First-principles data

Li4ZrW4N8 (space group P-31m), temperature: 300 / Boltzmann equation in PET-MAD, on a structure that the potential relaxed and DFT didn't / fraction of the scattering of heat-carrying phonons arising from four-phonon (4ph) processes at 300 K in a Boltzmann transport calculation with a machine learning interatomic potential (MLIP): 8.2 % / phonon mean free path at which the normalized cumulative κ_L reaches 0.5 (BTE with an MLFF, T = 300 K): 81.1 nm / κ_ph(300 K) along a from Boltzmann transport with a machine-learned force field: 35.90 W/(m K) / κ_lat along the b axis at 300 K from the phonon Boltzmann equation with a machine-learned potential: 35.90 W/(m K) / c-axis phonon thermal conductivity κ_ph at T = 300 K (Boltzmann transport equation, MLFF): 6.48 W/(m K)